Computed values

According to the study of a defect in HSE06 (with r²SCAN+rVV10's lattice and size correction), Mo on V's site in V2O5 (Pnma) has a HSE06-calculated depth ΔE of the deepest defect level from the closer of Ec and Ev of 1.15 eV and a dopant donor ionisation energy from the conduction-band edge calculated with HSE06 of 1.15 eV.